DFT results

free-standing (110) slab of polar orthorhombic (Pca21) Hf0.5Zr0.5O2 with 8 cation layers, spontaneous polarization along c, Hf/Zr/Hf/Zr plane sequence, top and bottom surfaces each with 1 HCl added per 37 Å² by r2SCAN+rVV10 (remark: not checked against measurements) -> ⟨q_Bader⟩ of cations in cation layer 1 (surface layer = 1, average of both faces) 2.62 e, ⟨q_Bader⟩ of cations in cation layer 2 (surface layer = 1, average of both faces) 2.67 e, ⟨q_Bader⟩ of cations in cation layer 3 (surface layer = 1, average of both faces) 2.67 e, ⟨q_Bader⟩ of cations in cation layer 4 (surface layer = 1, average of both faces) 2.67 e
isolated slab with 6 metal-atom layers built from bulk P42/nmc HfO2 in the (001) orientation, orientation referred to a 3.6 Å × 3.6 Å × 5.2 Å cell, in-plane strain εxx = εyy = +3%, uncovered faces, symmetry kept fixed by r2SCAN+rVV10 (remark: not checked against measurements; keeps its phase only while its symmetry is held) -> ⟨q_Bader⟩ of cations in cation layer 1 (surface layer = 1, average of both faces) 2.60 e, ⟨q_Bader⟩ of cations in cation layer 2 (surface layer = 1, average of both faces) 2.66 e, ⟨q_Bader⟩ of cations in cation layer 3 (surface layer = 1, average of both faces) 2.67 e
vacuum-separated ZrO2 (001) slab containing 6 cation planes and constructed from the antipolar orthorhombic structure (space group Pbca), indexed with a = 10.1 Å, b = 5.3 Å, c = 5.1 Å, coverage of 2 H2O per 53 Å² on each surface by r2SCAN+rVV10 (remark: not checked against measurements) -> ⟨q_Bader⟩ of cations in cation layer 1 (surface layer = 1, average of both faces) 2.66 e, ⟨q_Bader⟩ of cations in cation layer 2 (surface layer = 1, average of both faces) 2.68 e, ⟨q_Bader⟩ of cations in cation layer 3 (surface layer = 1, average of both faces) 2.68 e
a free-standing (11-20) film of 8 cation layers cut from α (corundum, R-3c) Al2O3, indexed on a 4.8 × 4.8 × 13.0 Å cell, bare by r2SCAN+rVV10 (remark: not checked against measurements) -> ⟨q_Bader⟩ of cations in cation layer 1 (surface layer = 1, average of both faces) 2.50 e, ⟨q_Bader⟩ of cations in cation layer 2 (surface layer = 1, average of both faces) 2.52 e, ⟨q_Bader⟩ of cations in cation layer 3 (surface layer = 1, average of both faces) 2.52 e, ⟨q_Bader⟩ of cations in cation layer 4 (surface layer = 1, average of both faces) 2.52 e